compound  system  method  Zn-Si distance (center to ligand) [Å]  Si-Zn-Si angle [degrees]
gaseous Zn(SiH3)2  name: bis(silyl)zinc  ωB97X-D3(BJ)  2.377  180